Simulation summary

formula  space group  system  functional  remark  result
AlIn3NP3  Cm, #8  +1.8% shear strain between [001] and [010]  r2SCAN  -  softest optical mode frequency at q = 0 (negative if unstable) 59.21 cm⁻¹
GeIrRu3Si3  R3, #146  -  PBEsol  -  V/N 13.3 Å3/atom
CsFeF6 (cesium iron fluoride)  R-3m, #166  on the lattice of FrFeF6  HSE06  -  softest optical mode frequency at q = 0 (negative if unstable) 16.52 cm⁻¹
chalcopyrite AgGaS2  I-42d  -1.5% biaxial strain in the (001) plane  PBEsol  -  strain energy 2.055 meV atom⁻¹; average in-plane stress (tensile positive) -1.061 GPa
LaHgO6I  P312  -  rVV10  doubtful  reciprocal of the direction-averaged inverse hole effective mass 3.480 m0
Ba-Cu-Au compound Ba2CuAu  P63/mmc, #194  +0.75% uniaxial strain along [1-100]  LDA  -  theoretical energy band gap 0.00 eV
PbCdSn2Te4  P2/m  -  BEEF-vdW  -  formation enthalpy -0.32 eV atom⁻¹
Rb2LiIrI4Br2  C2/m  -  r2SCAN+SOC  -  formation enthalpy -1.25 eV atom⁻¹